compound  symmetry  method  result
K3InH2F4  C2/m, No. 12  r2SCAN+rVV10  formation energy -2.11 eV per atom
La4AgAuGe4  Cm, No. 8  PET-OMAD-S (machine-learned potential)  lowest optical phonon at the zone centre (negative if imaginary) 23.75 cm⁻¹